DFT results

## orthorhombic CoNi3 [Cmmm], ε_biax = +2% in the (001) plane
DFT (PBEsol) results
a-axis lattice constant: 4.991 Å
b lattice parameter: 7.099 Å
c lattice constant: 2.411 Å
density ρ: 9.139 g cm⁻³
average nearest-neighbor distance: 2.411 Å
shortest Co–X distance (X in the first shell): 2.411 Å